ordered Hf₀.₅Zr₀.₅O₂ [Pc], Sr–N defect pair (Sr_Hf–N_O), polar orthorhombic phase, Hf and Zr in alternate (001) planes, charge +2, spin 1/2, on the O site with 2 Hf and 1 Zr at a mean 2.11 Å, about C1 symmetry, nucleus: Zr with 6 O at 1.99 to 2.48 Å and 1 N at 2.23 Å, 2.23 Å from the atom with the most spin / PBEsol on HSE06 geometries (remark: the isotropic part lacks core polarization) / Zr-91 spin-dipolar hyperfine constant A_dip (A∥ = A_iso + 2A_dip) -6.03 MHz
monoclinic ZrO₂, N–Al defect pair (N_O–Al_Zr), charge -1, spin 1/2, on the O site with 3 Zr at a mean 2.09 Å, about C1 symmetry, nucleus: Zr with 6 O at 2.04 to 2.29 Å and 1 N at 2.20 Å, 2.2 Å from the atom with the most spin / DFT-HSE06 (remark: this charge is never the stable one; the isotropic part lacks core polarization) / Zr-91 spin-dipolar hyperfine constant A_dip (A∥ = A_iso + 2A_dip) -1.22 MHz